Relaxed structures from a DFT study of interstitial Na at the Te core of the Frank partial of interstitial type in CdTe (F-43m)

They can include metastable forms and reference structures, such as a clean host or a free molecule. Learned potentials proposed many of the starting structures, and made any amorphous part.

The defect in the dipole's cell (Cd312NaTe312, charge -1), relaxed in r2SCAN:
625
Lattice="24.1519 -24.6526 0.0031 23.9229 24.6526 -0.1369 0 0 18.5481" pbc="T T T"
Cd 41.658 2.271 -0.117
Te 33.539 3.314 -0.064
Cd 35.854 5.038 -0.063
Te 28.039 7.084 -0.079
Cd 22.583 8.01 -0.063
Cd 30.715 8.097 -0.11
Te 22.667 10.863 -0.087
Cd 17.411 12.202 -0.062
Te 27.922 -15.615 -0.023
Cd 30.617 -14.77 0.007
Te 30.62 -11.948 -0.004
Te 22.63 -11.831 -0.022
Cd 33.385 -11.333 0.019
Cd 25.298 -10.854 -0.02
Te 33.344 -8.479 -0.003
Te 25.331 -8.014 -0.015
Cd 36.123 -7.94 -0.003
Cd 19.93 -7.169 -0.018
Cd 28.033 -7.11 -0.012
Te 12.251 -5.399 -0.001
Te 36.074 -5.061 0.033
Te 19.961 -4.313 -0.014
Te 28.093 -4.26 -0.009
Cd 14.578 -3.585 0.041
Cd 30.832 -3.426 -0.006
Cd 22.628 -3.314 -0.014
Te 22.637 -0.457 -0.031
Te 30.853 -0.54 0.02
Cd 33.578 0.352 -0.011
Cd 25.346 0.459 -0.016
Te 25.305 3.312 -0.03
Cd 28.026 4.228 -0.042
Cd 19.749 4.257 -0.007
Te 19.863 7.146 -0.04
Te 11.842 8.654 0.044
Cd 14.69 8.796 0.002
Te 14.632 11.672 -0.023
Cd 16.945 0.33 0.061
Te 17.027 3.353 0.057
Cd 11.816 5.907 0.295
Cd 37.738 1.981 1.073
Te 7.972 1.507 1.898
Cd 40.49 -1.375 1.992
Te 43.109 -2.344 2.094
Cd 7.986 -1.289 2.143
Cd 5.313 2.39 2.139
Cd 45.512 2.389 2.118
Cd 39.959 5.754 2.144
Cd 24.106 23.23 2.124
Te 40.227 -5.807 2.183
Cd 42.979 -5.151 2.159
Te 16.034 -4.742 2.209
Te 10.697 -2.028 2.175
Te 40.348 1.408 2.193
Te 12.935 4.252 2.182
Te 37.396 4.51 2.236
Te 32.098 7.173 2.209
Cd 26.657 8.006 2.239
Cd 34.557 8.665 2.153
Te 26.712 10.854 2.212
Te 34.682 11.507 2.17
Cd 21.376 11.876 2.235
Cd 29.379 11.862 2.193
Te 21.402 14.711 2.201
Te 29.417 14.71 2.172
Cd 24.093 15.602 2.185
Cd 32.003 15.895 2.171
Cd 16.069 16.028 2.224
Te 24.088 18.433 2.152
Cd 26.742 19.411 2.151
Te 24.222 -23.253 2.259
Te 21.39 -19.45 2.285
Cd 24.013 -18.426 2.282
Te 16.008 -16.083 2.302
Te 31.925 -15.778 2.303
Te 23.957 -15.6 2.29
Cd 18.605 -14.916 2.29
Cd 26.617 -14.64 2.293
Te 18.649 -12.084 2.294
Cd 13.291 -11.795 2.313
Te 26.623 -11.808 2.302
Cd 21.256 -10.931 2.295
Cd 29.324 -10.935 2.309
Te 13.434 -8.965 2.327
Te 37.41 -9.045 2.309
Te 21.301 -8.084 2.303
Te 29.351 -8.098 2.309
Cd 15.949 -7.585 2.252
Cd 32.1 -7.354 2.309
Cd 23.968 -7.083 2.304
Te 8.122 -5.943 2.28
Cd 10.73 -4.821 2.289
Te 32.129 -4.487 2.315
Te 24.015 -4.234 2.305
Cd 18.55 -3.39 2.305
Cd 26.72 -3.318 2.309
Te 2.814 -2.408 2.279
Te 18.576 -0.511 2.267
Te 26.745 -0.463 2.308
Cd 13.163 -0.288 2.295
Cd 29.467 0.434 2.334
Cd 21.247 0.479 2.28
Te 21.165 3.341 2.315
Te 29.431 3.298 2.279
Cd 23.895 4.225 2.294
Cd 32.13 4.273 2.25
Cd 15.708 4.654 2.306
Te 5.056 5.208 2.253
Cd 7.726 6.056 2.28
Te 23.954 7.077 2.259
Te 15.864 7.572 2.309
Cd 18.611 8.249 2.283
Te 18.647 11.105 2.26
Cd 13.324 12.739 2.3
Te 34.671 -12.363 2.35
Cd 34.912 -3.819 2.368
Te 34.881 -0.88 2.351
Cd 10.539 9.453 2.449
Cd 37.061 0.025 3.998
Te 11.89 1.426 4.227
Te 39.04 -2.049 4.317
Cd 9.232 2.235 4.299
Cd 44.378 -1.419 4.424
Te 44.294 1.388 4.442
Te 22.851 22.237 4.442
Cd 25.534 -22.242 4.538
Cd 38.9 -4.834 4.501
Te 6.793 -2.236 4.547
Te 14.791 -1.196 4.481
Te 4.023 1.436 4.475
Cd 41.642 2.272 4.542
Te 41.389 5.07 4.472
Cd 11.789 5.349 4.484
Te 35.957 7.898 4.473
Cd 30.716 8.096 4.529
Cd 38.489 9.251 4.487
Te 30.756 10.966 4.512
Cd 25.364 11.793 4.532
Cd 33.293 12.3 4.494
Te 25.413 14.636 4.503
Te 17.353 14.993 4.544
Cd 28.075 15.636 4.492
Cd 20.098 15.698 4.519
Te 20.113 18.518 4.478
Te 28.081 18.474 4.464
Cd 22.797 19.409 4.474
Te 25.31 -19.417 4.586
Cd 20.079 -18.529 4.609
Cd 27.956 -18.456 4.587
Te 20.002 -15.717 4.613
Te 27.921 -15.631 4.6
Cd 30.61 -14.777 4.595
Cd 22.631 -14.658 4.611
Te 14.694 -12.563 4.628
Te 30.619 -11.954 4.62
Te 22.622 -11.825 4.618
Cd 17.246 -11.258 4.606
Cd 25.292 -10.851 4.62
Te 9.499 -9.518 4.625
Te 33.342 -8.463 4.632
Te 17.338 -8.415 4.587
Te 25.327 -8.01 4.626
Cd 36.125 -7.941 4.633
Cd 19.915 -7.173 4.618
Cd 28.029 -7.109 4.628
Cd 6.766 -5.058 4.588
Te 19.957 -4.313 4.616
Te 28.087 -4.258 4.632
Cd 14.713 -3.999 4.584
Cd 30.828 -3.428 4.632
Cd 22.626 -3.306 4.619
Cd 4.116 -1.383 4.57
Te 22.635 -0.45 4.613
Cd 17.147 0.355 4.586
Cd 33.571 0.352 4.629
Cd 25.346 0.458 4.626
Te 25.31 3.312 4.611
Te 33.538 3.314 4.574
Te 16.96 3.351 4.62
Cd 19.696 4.247 4.624
Cd 28.029 4.228 4.597
Te 8.989 5.049 4.569
Cd 35.851 5.045 4.576
Te 19.862 7.137 4.601
Te 28.04 7.084 4.558
Cd 22.582 8.006 4.581
Cd 14.619 8.728 4.622
Te 22.673 10.862 4.552
Te 14.575 11.602 4.619
Cd 17.355 12.156 4.576
Cd 33.378 -11.307 4.655
Cd 12.042 -8.18 4.65
Te 12.155 -5.36 4.669
Te 36.074 -5.061 4.671
Te 30.846 -0.542 4.66
Te 11.829 8.241 4.675
Cd 10.888 -1.154 4.779
Cd 37.72 1.987 5.674
Cd 40.477 -1.378 6.636
Te 43.095 -2.347 6.739
Na 13.193 0.031 6.671
Te 7.898 1.485 6.707
Cd 45.57 2.384 6.739
Cd 24.141 23.238 6.74
Te 40.22 -5.809 6.818
Cd 42.971 -5.153 6.798
Te 40.315 1.404 6.836
Cd 5.258 2.405 6.816
Cd 39.951 5.759 6.785
Te 32.096 7.173 6.849
Cd 34.556 8.662 6.797
Te 26.72 10.86 6.85
Te 34.683 11.504 6.814
Cd 29.386 11.877 6.829
Te 21.398 14.695 6.834
Te 29.433 14.727 6.81
Cd 24.09 15.596 6.819
Cd 32.015 15.937 6.796
Te 24.105 18.429 6.788
Cd 26.761 19.416 6.782
Te 24.287 -23.243 6.867
Te 21.405 -19.454 6.918
Cd 24.029 -18.432 6.904
Te 16.003 -16.077 6.947
Te 31.914 -15.752 6.904
Te 23.967 -15.604 6.922
Cd 18.596 -14.901 6.928
Cd 26.63 -14.648 6.922
Te 34.677 -12.399 6.944
Te 18.636 -12.068 6.935
Cd 13.293 -11.802 6.947
Te 26.625 -11.815 6.934
Cd 21.249 -10.926 6.937
Cd 29.326 -10.944 6.937
Te 37.406 -9.049 6.945
Te 21.289 -8.078 6.941
Te 29.352 -8.104 6.943
Cd 15.977 -7.641 6.939
Cd 23.958 -7.078 6.941
Te 8.139 -5.893 6.914
Te 16.094 -4.798 6.919
Te 24.002 -4.228 6.946
Cd 18.584 -3.374 6.938
Cd 26.71 -3.317 6.949
Te 2.854 -2.4 6.885
Cd 7.99 -1.315 6.95
Te 18.575 -0.494 6.938
Cd 21.252 0.482 6.936
Te 21.152 3.344 6.939
Te 29.431 3.297 6.918
Cd 23.886 4.227 6.924
Cd 32.13 4.272 6.89
Te 37.392 4.504 6.872
Te 5.081 5.224 6.897
Cd 7.759 6.091 6.877
Te 23.961 7.079 6.898
Te 15.806 7.477 6.939
Cd 26.663 8.011 6.876
Cd 18.561 8.204 6.912
Cd 10.542 9.404 6.931
Te 18.622 11.067 6.891
Cd 21.353 11.855 6.865
Cd 13.321 12.738 6.941
Cd 16.064 16.026 6.859
Te 13.44 -8.971 6.964
Cd 32.099 -7.35 6.951
Cd 10.693 -4.627 6.976
Te 32.13 -4.483 6.952
Cd 34.914 -3.812 7.004
Te 34.891 -0.872 6.986
Te 26.737 -0.462 6.955
Cd 29.46 0.433 6.974
Cd 15.797 4.514 6.995
Te 12.887 4.548 7.148
Te 10.699 -1.868 7.408
Te 12.188 2.185 8.421
Cd 37.057 0.035 8.656
Cd 9.419 2.497 8.85
Te 39.026 -2.053 8.958
Te 14.766 -1.074 9.014
Te 44.31 1.387 9.049
Cd 38.897 -4.84 9.14
Cd 44.401 -1.421 9.05
Te 41.398 5.07 9.1
Te 35.96 7.897 9.113
Cd 38.485 9.264 9.131
Te 30.757 10.974 9.149
Cd 33.291 12.316 9.13
Te 25.413 14.635 9.139
Cd 28.075 15.63 9.13
Te 20.129 18.531 9.111
Te 28.079 18.467 9.106
Cd 22.813 19.419 9.103
Te 22.878 22.247 9.06
Cd 25.517 -22.235 9.197
Te 25.311 -19.411 9.222
Cd 20.085 -18.521 9.235
Cd 27.956 -18.45 9.214
Te 20.001 -15.709 9.245
Te 27.934 -15.627 9.237
Cd 30.63 -14.784 9.231
Cd 22.634 -14.661 9.239
Te 30.622 -11.959 9.25
Cd 14.69 -3.936 9.199
Cd 4.049 -1.381 9.228
Te 4.002 1.437 9.154
Cd 41.659 2.273 9.155
Te 25.303 3.312 9.244
Te 33.538 3.314 9.212
Cd 28.024 4.229 9.233
Cd 35.853 5.04 9.214
Te 9.045 5.257 9.223
Te 19.859 7.144 9.233
Te 28.039 7.086 9.197
Cd 22.58 8.011 9.213
Cd 30.714 8.102 9.167
Te 22.669 10.865 9.185
Te 14.623 11.648 9.25
Cd 25.362 11.792 9.167
Cd 17.399 12.189 9.21
Te 17.375 15.02 9.177
Cd 20.121 15.713 9.152
Te 14.684 -12.549 9.278
Te 22.625 -11.827 9.251
Cd 17.246 -11.272 9.267
Cd 33.388 -11.341 9.258
Cd 25.294 -10.852 9.25
Te 9.498 -9.5 9.254
Te 33.343 -8.487 9.258
Te 17.35 -8.427 9.28
Cd 12.05 -8.185 9.284
Te 25.324 -8.011 9.257
Cd 36.121 -7.944 9.269
Cd 19.92 -7.167 9.265
Cd 28.027 -7.11 9.258
Te 12.181 -5.361 9.288
Cd 6.774 -5.104 9.251
Te 36.07 -5.065 9.305
Te 19.948 -4.305 9.273
Te 28.086 -4.26 9.266
Cd 30.826 -3.426 9.268
Cd 22.622 -3.306 9.27
Te 6.709 -2.283 9.255
Te 30.846 -0.54 9.297
Te 22.62 -0.448 9.276
Cd 17.192 0.39 9.297
Cd 33.572 0.351 9.264
Cd 25.335 0.459 9.274
Te 16.993 3.352 9.333
Cd 19.724 4.26 9.262
Te 11.844 8.563 9.317
Cd 14.677 8.767 9.256
Cd 11.823 5.789 9.576
Cd 37.733 1.983 10.34
Cd 40.483 -1.375 11.26
Te 8.066 1.584 11.255
Cd 42.979 -5.149 11.43
Te 43.102 -2.344 11.361
Cd 5.368 2.404 11.425
Cd 45.529 2.388 11.372
Cd 39.962 5.754 11.415
Cd 34.557 8.674 11.43
Te 34.683 11.518 11.449
Te 29.453 14.743 11.445
Cd 32.041 15.958 11.441
Te 24.104 18.434 11.424
Cd 26.759 19.416 11.422
Cd 24.122 23.232 11.391
Te 24.241 -23.251 11.496
Te 21.401 -19.45 11.549
Te 29.209 -19.436 11.54
Cd 24.028 -18.43 11.54
Cd 26.627 -14.644 11.549
Te 40.227 -5.804 11.454
Cd 8.033 -1.2 11.487
Cd 13.668 -1.019 11.468
Te 40.344 1.408 11.461
Cd 32.128 4.276 11.525
Te 37.398 4.51 11.51
Cd 7.71 6.109 11.539
Te 23.954 7.08 11.534
Te 32.099 7.177 11.485
Cd 26.658 8.015 11.514
Te 26.723 10.866 11.485
Te 18.643 11.094 11.531
Cd 21.372 11.87 11.507
Cd 29.389 11.89 11.466
Te 21.407 14.707 11.473
Cd 24.099 15.603 11.458
Cd 16.074 16.033 11.495
Te 16.014 -16.083 11.576
Te 31.914 -15.732 11.565
Te 23.966 -15.603 11.554
Cd 18.605 -14.902 11.57
Te 34.675 -12.327 11.604
Te 18.645 -12.069 11.589
Cd 13.286 -11.769 11.597
Te 26.629 -11.812 11.565
Cd 21.257 -10.927 11.572
Cd 29.33 -10.94 11.565
Te 37.416 -9.037 11.581
Te 13.422 -8.934 11.623
Te 21.296 -8.079 11.583
Te 29.353 -8.102 11.573
Cd 15.948 -7.577 11.586
Cd 32.101 -7.355 11.571
Cd 23.966 -7.082 11.581
Te 8.219 -5.863 11.552
Te 16.016 -4.723 11.588
Cd 10.791 -4.585 11.616
Te 32.13 -4.488 11.583
Te 24.008 -4.232 11.587
Cd 34.913 -3.818 11.64
Cd 18.556 -3.399 11.598
Cd 26.715 -3.32 11.587
Te 2.833 -2.402 11.552
Te 10.863 -1.742 11.642
Te 34.883 -0.88 11.622
Te 18.534 -0.512 11.645
Te 26.737 -0.465 11.594
Cd 29.461 0.433 11.613
Cd 21.225 0.477 11.602
Te 21.156 3.339 11.58
Te 29.43 3.298 11.553
Cd 23.891 4.226 11.564
Cd 15.634 4.616 11.605
Te 15.842 7.543 11.578
Cd 18.591 8.234 11.553
Cd 13.333 12.748 11.566
Te 12.852 4.253 11.658
Cd 10.526 9.498 11.65
Cd 37.063 0.028 13.269
Te 39.042 -2.045 13.591
Cd 44.373 -1.416 13.687
Te 4.002 1.441 13.723
Te 44.297 1.392 13.694
Te 41.393 5.068 13.741
Te 35.96 7.902 13.745
Te 20.119 18.527 13.748
Te 28.101 18.476 13.734
Cd 22.802 19.414 13.739
Te 22.845 22.242 13.697
Cd 25.509 -22.242 13.793
Cd 38.904 -4.83 13.773
Te 6.822 -2.251 13.812
Cd 4.143 -1.377 13.842
Cd 41.644 2.27 13.806
Cd 8.995 2.409 13.763
Te 33.54 3.316 13.846
Cd 35.852 5.048 13.848
Cd 11.79 5.618 13.824
Te 28.039 7.086 13.83
Cd 30.715 8.104 13.801
Cd 38.493 9.254 13.757
Te 22.676 10.864 13.825
Te 30.758 10.977 13.784
Cd 25.368 11.796 13.805
Cd 17.379 12.177 13.846
Cd 33.292 12.319 13.767
Te 25.422 14.639 13.775
Te 17.366 15.011 13.816
Cd 28.086 15.637 13.763
Cd 20.111 15.708 13.789
Te 25.302 -19.416 13.86
Cd 20.083 -18.533 13.871
Cd 27.941 -18.442 13.857
Te 20.012 -15.721 13.88
Te 27.918 -15.619 13.872
Cd 30.603 -14.755 13.866
Cd 22.641 -14.661 13.876
Te 14.702 -12.559 13.896
Te 30.618 -11.935 13.892
Te 22.633 -11.829 13.887
Cd 33.375 -11.287 13.913
Cd 17.242 -11.229 13.902
Cd 25.303 -10.856 13.888
Te 9.501 -9.494 13.902
Te 17.326 -8.381 13.922
Te 33.344 -8.446 13.901
Cd 12.025 -8.118 13.937
Te 25.336 -8.015 13.893
Cd 36.129 -7.933 13.904
Cd 19.917 -7.174 13.903
Cd 28.039 -7.115 13.897
Cd 6.794 -5.08 13.853
Te 36.077 -5.054 13.943
Te 19.946 -4.313 13.916
Te 28.094 -4.263 13.902
Cd 30.833 -3.431 13.904
Cd 22.619 -3.311 13.905
Te 22.613 -0.454 13.921
Te 30.853 -0.543 13.931
Cd 33.576 0.354 13.901
Cd 25.33 0.456 13.91
Te 25.306 3.31 13.881
Te 16.971 3.37 13.9
Cd 28.027 4.229 13.87
Cd 19.72 4.255 13.897
Te 8.982 5.212 13.88
Te 19.857 7.142 13.875
Cd 22.581 8.009 13.856
Cd 14.644 8.768 13.876
Te 14.599 11.639 13.89
Te 12.128 -5.286 13.994
Cd 14.678 -3.914 13.954
Cd 17.084 0.406 13.951
Te 11.823 8.441 13.952
Te 14.564 -1.059 14.057
Te 11.734 1.811 14.195
Cd 11.468 -1.037 14.282
Cd 37.726 1.988 14.945
Cd 40.48 -1.375 15.908
Te 43.101 -2.339 16.01
Te 7.686 1.409 16.011
Cd 45.549 2.383 16.004
Cd 26.757 19.411 16.043
Cd 24.122 23.242 15.999
Te 24.266 -23.24 16.125
Te 40.226 -5.798 16.091
Cd 42.978 -5.145 16.069
Te 2.83 -2.405 16.123
Te 40.322 1.406 16.106
Cd 5.082 2.439 16.119
Te 37.394 4.503 16.143
Cd 39.954 5.755 16.054
Te 32.098 7.176 16.119
Cd 26.661 8.01 16.149
Cd 34.558 8.668 16.067
Te 26.721 10.86 16.123
Te 34.685 11.511 16.081
Cd 21.361 11.859 16.14
Cd 29.387 11.881 16.103
Te 21.4 14.698 16.106
Te 29.44 14.732 16.085
Cd 24.091 15.597 16.089
Cd 16.075 16.039 16.132
Cd 32.022 15.952 16.081
Te 24.101 18.43 16.055
Te 21.395 -19.456 16.189
Te 29.199 -19.401 16.19
Cd 24.015 -18.428 16.175
Te 16.008 -16.082 16.214
Te 31.887 -15.698 16.205
Te 23.968 -15.601 16.195
Cd 18.604 -14.914 16.194
Cd 26.631 -14.644 16.199
Te 34.674 -12.325 16.226
Te 18.652 -12.082 16.201
Cd 13.296 -11.794 16.207
Te 26.63 -11.811 16.209
Cd 21.261 -10.933 16.207
Cd 29.331 -10.942 16.219
Te 13.454 -8.961 16.212
Te 37.416 -9.03 16.218
Te 21.305 -8.087 16.212
Te 29.357 -8.102 16.22
Cd 32.104 -7.349 16.229
Cd 23.972 -7.086 16.211
Te 8.162 -5.875 16.196
Te 32.136 -4.482 16.227
Te 24.015 -4.237 16.216
Cd 18.547 -3.38 16.228
Cd 26.72 -3.321 16.219
Cd 8.048 -1.406 16.211
Te 26.748 -0.466 16.22
Cd 29.469 0.434 16.244
Cd 21.176 0.466 16.229
Te 21.154 3.333 16.211
Te 29.432 3.298 16.189
Cd 23.888 4.219 16.197
Cd 32.131 4.275 16.161
Cd 7.707 6.156 16.186
Te 23.959 7.074 16.17
Te 15.799 7.515 16.213
Cd 18.574 8.218 16.192
Cd 10.501 9.496 16.23
Te 18.628 11.078 16.165
Cd 13.331 12.758 16.213
Cd 15.945 -7.523 16.252
Te 16.001 -4.672 16.318
Cd 10.698 -4.547 16.347
Cd 34.919 -3.808 16.279
Te 34.899 -0.869 16.259
Te 18.481 -0.499 16.275
Cd 15.901 4.554 16.286
Te 12.98 4.753 16.416
Te 10.732 -1.772 16.792
Te 12.01 2.166 16.921
Cd 37.063 0.036 17.933
Cd 9.201 2.516 18.055
Te 39.036 -2.05 18.235
Cd 44.4 -1.418 18.327
Te 44.311 1.391 18.329
Te 22.878 22.251 18.33
Cd 38.901 -4.836 18.416
Te 14.368 -0.768 18.366
Te 3.898 1.423 18.449
Te 41.393 5.068 18.376
Te 35.961 7.894 18.382
Cd 38.488 9.258 18.397
Te 30.757 10.968 18.421
Cd 25.359 11.785 18.439
Cd 33.291 12.308 18.4
Te 25.398 14.626 18.412
Cd 28.06 15.614 18.399
Cd 20.126 15.72 18.425
Te 28.04 18.446 18.376
Te 20.129 18.538 18.384
Cd 22.813 19.424 18.372
Cd 25.428 -22.226 18.486
Te 25.282 -19.402 18.503
Cd 20.081 -18.529 18.51
Cd 27.923 -18.435 18.512
Te 20.004 -15.718 18.515
Cd 22.635 -14.664 18.514
Te 14.686 -12.556 18.535
Cd 17.248 -11.282 18.52
Te 9.496 -9.511 18.532
Te 17.366 -8.44 18.515
Cd 12.059 -8.217 18.535
Cd 6.733 -5.134 18.508
Te 6.628 -2.324 18.469
Cd 3.991 -1.393 18.48
Te 9.07 5.263 18.478
Te 17.379 15.032 18.452
